First-principles data

Formula & System & Method & Remark & Force F exerted on the projectile [eV/Å] & Distance r from the incident particle to the nearest Si atom [angstrom] & Projectile position along the inward surface normal, with the highest host atom as zero [angstrom] & Projectile kinetic energy [eV] \\
\hline
initially bare Si(100), with buckled dimers (p(2×2)), after adding 13.5 F per nm² & one impact of a neutral 15 eV Ar atom, incident along the normal, aimed at a point 0.1 Å from the middle of the widest gap between the top atoms, on a line that passes 1.44 Å from F 0.5 Å below the top and 0.89 Å from Si 3.5 Å below the top, slab at 0 K, at the moment of the greatest force on the projectile & r2SCAN molecular dynamics & one trajectory, not a mean & 9.7 & 2.07 & 1.57 & 2.56 \\